First-principles data

| compound | symmetry | functional | computed energy band gap [eV] |
|---|---|---|---|
| monoclinic Ag₅SbTe₆ | C2/m, #12 | HSE06 | 0.0 |
| monoclinic K₂Cr₂TiSe₆ | C2/m, #12 | HSE06 | 1.2 |
| monoclinic C₄H₆N₇NaO₂ | P2₁/c, #14 | HSE06 | 5.0 |
| tetragonal CaRh₄Sb₂ | P4₂/mnm, #136 | r2SCAN | 0.0 |
| monoclinic Pd₂GeO₆ | C2/m, #12 | HSE06 | 2.8 |
| Mn2Fe(PO4)3 | C2/c | r2SCAN+U | 0.9 |
| triclinic C₁₂H₁₆ClN₃O₂S | P-1, #2 | HSE06 | 4.2 |
| ZnRhTeO6 | P-31c | HSE06 | 0.7 |
| monoclinic La(SH)S | P2₁/m, #11 | HSE06 | 3.4 |
| SrIn2SnCl6 | R3 | r2SCAN+rVV10 | 3.0 |
| tetragonal ordered Cs₀.₇₅Rb₀.₂₅F | I4/mmm, #139 | r2SCAN | 6.1 |
| monoclinic NaGe₂O₂(AsO₄) | C2/c, #15 | HSE06 | 4.6 |